DFT results

C20H32Ag2N6O6P2 (No. 2); r2SCAN+rVV10; electron effective mass m* 8.00 m_e
O5Ta2 (No. 59); r2SCAN meta-GGA; electron effective mass m* 0.50 m_e
BGaMgO4 (No. 63); r2SCAN meta-GGA; electron effective mass m* 0.41 m_e
CdCl6 (No. 2); r2SCAN+rVV10; electron effective mass m* 0.75 m_e
CuMg3O4 (Pm-3m); HSE06 hybrid DFT; electron effective mass m* 1.10 m_e
C6H10Cl2Cu2N2O2 (No. 15); r2SCAN+rVV10; electron effective mass m* 4.20 m_e
C14H9F3N4O (No. 2); r2SCAN+rVV10; electron effective mass m* 6.60 m_e
MgV4O10·4H2O (No. 2); r2SCAN+U; electron effective mass m* 8.60 m_e